DFT results

compound  symmetry  system  functional  result
PbSe6TiZr  R3, rhombohedral  -  rVV10  density of electronic states g(E) within roughly 0.2 eV on either side of the Fermi level 0.825 states/eV per atom
AlBP2  P3m1, trigonal  under uniaxial strain of +1.5% in the [1-100] direction, other dimensions fixed  MS1  calculated band gap 1.04 eV